With DFT-r2SCAN, we obtain for Ag3AsS4 in Pmn2_1 an E_f of -0.2 eV atom⁻¹.
With DFT-HSE06, we obtain for CdZn4SSe4(1 0 0) surface in I-4m2 (8.0 Å film) an EA of 3.6 eV.
Calculations on V_Sr[0] in Sr2Pt4PdGa3 in P-4m2 (30-atom cell) with DFT-r2SCAN yield a mean outward displacement of first-shell atoms from the defect site of -0.050 Å and a max. displacement of host atoms of 0.334 Å.
Calculations on Pb substituting for Ga in InGa4Sb5 in I-4 (1 in 12) with DFT (LDA) (remark: doubtful: it includes the strain energy of another functional's geometry) yield an energy of substitution of 1.1 eV.
With DFT (LDA), we obtain for Mg3RhZn8 in Cm a near-Fermi-level density of states (DOS, window half-width ≈ 0.4 eV) of 0.230 states/eV per atom.
Calculations on Sc2AgGa2 in P4/mbm with MACE-MPA-0 (machine-learned potential) yield an E_f of -0.5 eV atom⁻¹.
Calculations on ZrTiO4(0 0 1) surface in P2_1 (5.1 Å film) with rigid-ion Morse (force field) (remark: doubtful) yield a surface formation energy of 3.4 J/m^2.
With r2SCAN+rVV10, we obtain for Ge2Sb4STe7 in Pm a volume per atom of 30 Å3/atom.
With HSEsol, we obtain for the (11-20) surface of Cd2Zn3S3Se2 in R3m (8.0 Å film) an ionisation energy of 6.5 eV.
With DFT-HSE06, we obtain for Ag3TeSe4(1 1 0) surface in Pmn2_1 (11.0 Å film) (remark: doubtful: it includes the strain energy of another functional's geometry) a surface formation energy of 0.0 J/m^2.
With DFT-r2SCAN, we obtain for Sc_Au[0] in ScNi2Au in P4/mmm (32-atom cell, from the pure elements) a formation energy of 1.1 eV.
Calculations on Ca5LaAg4Ga2 in Cmmm (close pair) with DFT-r2SCAN yield a shortest La···La pair distance d_min of 3.657 Å.
With r2SCAN+SOC, we obtain for Ta9VGe6 in Amm2 a near-Fermi-level density of states (DOS, window half-width ≈ 0.4 eV) of 0.476 states/eV per atom.
Calculations on CoCu3(0 1 0) surface in C2/m (4.9 Å film) with HISS yield a computed E_gap of 0.0 eV.
With DFT-r2SCAN, we obtain for Ti2NbPd in P4/mmm a computed E_gap of 0.0 eV.
With DFT-r2SCAN, we obtain for AgCuAl(1 0 0) surface in I4mm (7.8 Å film) a mean nearest-neighbor separation of 2.546 Å, a distance between the top and bottom atomic planes of the slab of 6.264 Å and a shortest interatomic contact of 2.449 Å.
With DFT-PBEsol, we obtain for TiTaB3 in Cmcm a near-Fermi-level density of states (DOS, window half-width ≈ 0.2 eV) of 0.162 states/eV per atom, a G_H of 244.2 GPa, a VRH-averaged elastic modulus E of 568.7 GPa, a ν_VRH of 0.164, a polycrystalline longitudinal sound velocity of 8.156 km/s and a polycrystalline transverse sound velocity of 5.169 km/s.
Calculations on Fe4Co6NiPd5 in P-1 with MACE-MPA-0 (machine-learned potential) yield a G_H of 64.60 GPa, a VRH-averaged elastic modulus E of 172.0 GPa, a Γ-point frequency of the computational cell's topmost phonon branch of 251.2 cm-1, a ν_VRH of 0.331, a polycrystalline longitudinal sound velocity of 5.220 km/s and a polycrystalline transverse sound velocity of 2.623 km/s.
With DFT-HSE06, we obtain for a (110) slab of AgBSe2 (about 8 Å thick (on the ordered crystal's own axes)) a computed E_g^dir of 2.495 eV.
With DFT (LDA), we obtain for NbVB in I4/mmm a near-Fermi-level density of states (DOS, window half-width ≈ 0.2 eV) of 0.475 states/eV per atom.
With v2-sregTM, we obtain for the (11-20) surface of YPtP in P-6m2 (10.2 Å film) a WF of 4.1 eV.
With DFT-r2SCAN, we obtain for Li_Ni (site 2 of 2) in FeCoNiB3 in Cm (1 in 6) an energy of substitution of 0.6 eV.
Calculations on MnCoPtAl(1 1 0) surface in F-43m (8.4 Å film) with DFT-PBEsol yield a WF of 4.8 eV.
With DFT-r2SCAN, we obtain for a neutral Ge-on-Hf antisite in HfTiGe in I4/mmm (30-atom cell) a near-Fermi-level density of states (DOS, window half-width ≈ 0.4 eV) of 0.758 states/eV per atom.